DFT results

Formula & Space group & Method & Energy separation ΔE to the next valence band [eV] \\
\hline
Ca2MgSn3Te6 & C2/m & r2SCAN+rVV10 & 0.88 \\
orthorhombic PbSbO2I & Cmcm, #63 & r2SCAN & 0.32 \\